Simulation summary

When an In atom (bonded to 5 O at 2.08 to 2.21 Å) in a-InZnO (In:Zn = 5:1) (quenched, defect-free, sample ID 6) is calculated with r2SCAN (remark: such values missed their lab check, which had only other elements; a learned potential made the glass), the indium-115 quadrupolar coupling C_Q is 216 MHz and the EFG asymmetry parameter η is 0.67.
We ran LAK with a full core hole on r²SCAN geometries on an O atom (of a hydroxyl; neighbours In at 2.20 Å (which has 5 O), In at 2.22 Å (5 O), In at 2.40 Å (6 O); H at 1.003 Å; 1.0 Å from the defect) at interstitial H (charge +1; as a hydroxyl; nearest metals In at 2.6 Å, Ga at 2.7 Å, In at 2.7 Å, In at 2.8 Å and In at 2.8 Å) in non-crystalline In–Ga–Zn oxide with [In]:[Ga]:[Zn] = 3:1:1 (convolved with a 1 eV broadening function, energies calibrated on the observed peak of ZnO) (remark: not checked against measurements; a learned potential made the glass) and found that its cross section at the 1st of 4 maxima in the O K-edge NEXAFS spectrum is 0.66 Mb, its σ$_{peak}$ (O K-edge, 2nd of 4 peaks) is 0.58 Mb, its O K-edge NEXAFS cross section at the 3rd of 4 maxima is 1.33 Mb and its O K-edge absorption cross section at the 4th of 4 peaks is 0.38 Mb.
When V_Ga near the interface of pseudomorphic Al$_{0.5}$Ga$_{0.5}$N on GaN(0001) (1.6 Å into the GaN from interface 2 (N-face (000$\bar{1}$) GaN against Al$_{0.5}$Ga$_{0.5}$N), site bonded to 4 N) is calculated with TASK (remark: one site in one model; a metastable level in HSE06; the defect moves or rebonds away from this site; not converged with the cell's size; the same calculation in HSE06 missed its lab check), the +3/+2 CTL relative to the GaN VBM is 0.48 eV.
When a Ga atom (bonded to 4 O; 3.86 Å from the defect) at interstitial H (charge +1; as a hydroxyl; nearest metals Zn at 2.5 Å, Zn at 2.5 Å, Ga at 2.5 Å, In at 2.7 Å and In at 3.2 Å) in non-crystalline In–Ga–Zn oxide with [In]:[Ga]:[Zn] = 2:1:2 is calculated with HSE06 on r²SCAN geometries (remark: such values missed their lab check; a learned potential made the glass), the ⁷¹Ga QCC (C_Q) is 9.7 MHz.
We ran HSE06 on a Si vacancy near the interface of HfO2/SiO2 on Si(001) (7.2 Å into the Si from interface 1, the upper (001) face of Si against SiO2, at a site bonded to 4 Si) (remark: one site in one model; shallow levels aren't counted; a nearby site is lower; a lower state of another sort isn't counted; the defect moves or rebonds away from this site) and found that its equilibrium trap charge state with E$_{F}$ at E$_{v}$ of Si is 1 e and its stable charge state at the Si CBM is -2 e.
We ran r²SCAN+rVV10 on the reaction Si-N + H2 → Si-H + H-N of one molecule with one Si-N bond in amorphous-phase Hf$_{2}$Si$_{2}$O$_{5}$N$_{2}$ (at one 1.68 Å bond picked for a low transition state, with the attacked Si bonded to 2 O and 2 N, and the leaving N to 2 Si and 1 Hf at angles of 121° and 128° to the bond) (remark: barely checked against measurements; a learned potential made the glass; other bonds change too; probably about 0.2 eV too low, to judge by coupled cluster on molecules; the search is unsure in glasses with a metal; the attacked bond doesn't fully break) and found that its reaction barrier measured from the free molecule and the empty glass is 1.42 eV.
When Al on Mg's site next to B on Mg's site in MgO (space group Fm-3m) (in its lowest form at each charge) is calculated with r2SCAN (remark: the supercell may bias an open shell's anisotropy; not checked against measurements), the lowest of the three principal elastic dipole components, charge +1, Fermi level pinned to the VBM (positive = lattice dilation) is -7.4 eV, the intermediate principal component of the defect elastic dipole in charge state +1, Fermi energy at the valence-band maximum, positive for a defect that expands the host is -4.0 eV and the largest principal elastic dipole component, q = +1, Fermi level referenced to and set at the VBM (positive sign for lattice dilation) is 5.0 eV.
When the thermal ALD cycle NiCl$_{2}$ / purge / SiH$_{4}$ / purge for Ni on Ni(111) (doses: 10 Pa for 2 s then 100 Pa for 10 s, with 5 s purges) is calculated with a mean-field microkinetic model on RPBE//rev-vdW-DF2 (worse than guessing on published processes) (remark: this model missed its lab check; growth may be false or begin too cold, as the functionals may put it too far downhill; some by-products' volatility is assumed), the lower bound of the atomic layer deposition temperature window, scanned over 50–400 °C is 225 °C and the upper temperature limit of the ALD window (scanned from 50 to 400 °C) is 400 °C.
When Pca2₁ Hf$_{0.25}$Zr$_{0.75}$O$_{2}$ with 6.25% Ga on cation sites, compensated by vacancies on 1.56% of O sites (fully relaxed Zr$_{23}$Hf$_{7}$Ga$_{2}$O$_{63}$ supercell, one special quasi-random structure) is calculated with HSE06 (remark: not checked against measurements), the calculated energy gap (counting any defect levels) is 5.19 eV.
We ran r²SCAN+rVV10 on a slab model of the monoclinic Hf$_{0.5}$Zr$_{0.5}$O$_{2}$ ($\bar{1}$11) surface (P21/c, free-standing, 6 cation layers) (alternate Hf and Zr planes, 2×1 cell, no passivation, 2 Y for Hf and 1 V_O per 88 Å² of cell area, dopants in the innermost layers) (remark: not checked against measurements) and found that its solution energy relative to bixbyite Y$_{2}$O$_{3}$ and monoclinic HfO$_{2}$ is 0.797 eV per Y and its absolute change on doping in the vacuum-level difference between the two faces is 0.18 eV.
We ran r2SCAN on an O atom (bonded to 3 In; 3.33 Å from the defect) at interstitial H (charge +1; as a hydroxyl; nearest metals Ga at 2.5 Å, In at 2.6 Å, In at 2.9 Å, In at 3.0 Å and In at 3.1 Å) in a-InGaO (In:Ga = 3:1) (remark: such values missed their lab check; a learned potential made the glass) and found that its ¹⁷O NMR quadrupolar coupling parameter C_Q is 3.47 MHz and its EFG asymmetry parameter η is 0.72.
When the band of the Si-N stretch of NH2 bonded to Si (3 modes per cell) at the reacting site before the step N-H* + Hf(OMe)4 → N-Hf(OMe)3* + MeOH on β-Si$_{3}$N$_{4}$(0001) surface terminated with 6.0 NH$_{2}$ and 6.0 NH per nm² (computational cell 1.5 nm² in area) is calculated with rev-vdW-DF2, the average length of the bonds undergoing the stretching vibration is 1.741 Å.
We ran r²SCAN+rVV10 on sphalerite-type BeO with Mg occupying 16.7% of the cation sublattice (fully relaxed Be$_{40}$Mg$_{8}$O$_{48}$ supercell, one special quasi-random structure) and found that its volume per cation site is 15.07 Å³.
When Ge-site Al adjacent to a missing O atom in alpha-quartz GeO$_{2}$ (space group P3$_{1}$21, #152) (charge 0, spin 1/2, about C1 symmetry, nucleus: O with 2 Ge at 1.73 to 1.77 Å, 1.77 Å from the atom with the most spin) is calculated with DD-PBE0 on HSE06 geometries, the isotropic ¹⁷O hyperfine constant A$_{iso}$ is -104 MHz, the uniaxial hyperfine constant b of the oxygen-17 nucleus (A∥ = a + 2b) is -12.3 MHz, the ¹⁷O quadrupolar coupling constant C$_{Q}$ is -8.01 MHz and the spin density integrated over the atom's Voronoi cell is 0.080 electrons.
When gaseous GeEt2 (name: diethylgermanium) is calculated with G0W0@ωB97X-D3(BJ)//ωB97X-D3(BJ) (remark: not checked against measurements), the binding energy of occupied level 12, counted from the highest, with levels of like energy grouped is 20.6 eV and the binding energy of occupied level 13, counted from the highest, with levels of like energy grouped is 23.9 eV.
We ran ωB97M-V//ωB97X-D3(BJ) on an intermediate local minimum on the potential energy surface of the gas-phase protolysis W(NH$_{2}$)$_{2}$Cl$_{4}$ + NH$_{3}$ → W(NH$_{2}$)$_{3}$Cl$_{3}$ + HCl (singlet electronic state, H still bonded to N and W newly bonded to N, no other reacting bonds present) (remark: not checked against measurements) and found that its 298 K enthalpy referenced to the isolated reactants is -23.9 kJ mol⁻¹.
We ran r²SCAN+rVV10 on polar orthorhombic (Pca21) Hf0.5Zr0.5O2 with Y on 12.5% of the cation sites and compensating vacancies on 3.12% of the O sites ((001) film at +2% biaxial strain, one quasi-random Hf14Zr14Y4O62 cell, uniform polarization reversal with oxygen crossing the cation planes, through Pbcm) (remark: this method missed its lab check; real films switch at far lower fields) and found that its intrinsic E$_{c}$ from the steepest slope of the path (forward) is 18.0 MV/cm and its ideal coercive field from the steepest point of the switching energy profile, backward is 26.7 MV/cm.
When strontium- and tin-codoped wurtzite GaN, with 12.5% and 12.5% of cation sites occupied, respectively (no applied stress, one quasirandom Ga$_{36}$Sr$_{6}$Sn$_{6}$N$_{48}$ supercell, lowest-energy route found for polarity inversion of 48 f.u., path unconstrained) is calculated with r2SCAN (remark: not checked against measurements), the polarization reversal barrier is 76.4 meV per formula unit.
We ran rev-vdW-DF2 on the reaction N2O* → N2* + O* on Rh(111) precovered with 9.9 CO per nm² (1.01 nm² cell) (remark: not checked against measurements) and found that its reaction energy with each species adsorbed separately is -1.74 eV.
We ran HSE06 at r²SCAN's lattice on N in an interstitial position in gallium arsenide GaAs (defect charge +1, Cs point symmetry) (remark: the structure may be metastable in r2SCAN) and found that its N-Ga bond distance at the defect in the 64-site cell with one k-point is 1.845 Å.
We ran r2SCAN on a Ga atom (bonded to 5 O; 2.54 Å from the defect) at interstitial H (charge -1; as a hydroxyl; nearest metals In at 2.4 Å, Ga at 2.5 Å, In at 2.8 Å, In at 2.8 Å and In at 3.2 Å) in non-crystalline In–Ga–Zn oxide with [In]:[Ga]:[Zn] = 2:1:1 (remark: not checked against measurements; a learned potential made the glass; it may ionize in a larger cell; metals trap two of the electrons, and in HSE06 such forms are almost never as stable as charge +1; includes a lasting rearrangement of the glass; without the cell's charged background, about 0.2 eV higher per unit of positive charge; with the core hole its sign may differ) and found that its ΔE$_{B}$(Ga 1s, initial state) with respect to the pristine-film Ga average is 0.17 eV and its initial-state Ga 1s core-level shift (CLS) from the same atom's binding energy in the pristine structure is -0.14 eV.
When a single Ni adatom on the bare W termination of WC(0001) is calculated with rev-vdW-DF2 (remark: the same calculation in r2SCAN+rVV10 missed its lab check on barriers), the activation energy for adatom hopping along the easiest direction is 0.450 eV.
When the reaction Ti(NMe2)4 → Ti(NMe2)3* + NMe2* (dissociative adsorption) on adsorbate-free Nb(110) (slab model with a 1.23 nm² lateral cell) is calculated with r²SCAN+rVV10, the zero-point vibrational energy (ZPVE) correction to the reaction energy of the product relative to the separated reactants is -0.05 eV.
When Ga-site Fe adjacent to N-site S in gallium nitride GaN (charge +1, spin 5/2, about C3v symmetry, nucleus: Ga with 4 N at 1.93 to 1.96 Å, 2.92 Å from the atom with the most spin, mean of 3 alike) is calculated with PBEsol on HSE06 geometries (remark: the isotropic part lacks core polarization), the ⁶⁹Ga isotropic hyperfine coupling is 9.06 MHz and the ⁶⁹Ga anisotropic hyperfine parameter b (A∥ = a + 2b) is 1.41 MHz.